First-principles data

one adsorbed Sn atom on an Cu(111) substrate by r²SCAN+rVV10 => minimum adatom–Cu distance in the ground-state adsorption geometry 2.58 Å, adatom height at the lowest-energy site, relative to the outermost atom of the clean surface 2.09 Å, net atomic charge from Bader analysis at the most stable site 0.37 e, magnitude of the adatom's Hirshfeld magnetic moment (spin only) at the lowest-energy site 0.00 μ_B, ΔE(hcp − fcc) 0.038 eV